- SiO(ads) on IrSi(011) (b < a < c setting) with outermost Si layer: r2SCAN+rVV10//rev-vdW-DF2 (remark: the same calculation in rev-vdW-DF2 missed its lab check on binding energies) G_ads (harmonic), 10 Pa, 200 °C -2.40 eV, G_ads (harmonic), 10 Pa, 300 °C -2.15 eV, G_ads (harmonic), 10 Pa, 400 °C -1.90 eV